langasite-type Sr3Ga2Ge4O14; PBEsol; theoretical lowest direct bandgap: 2.88 eV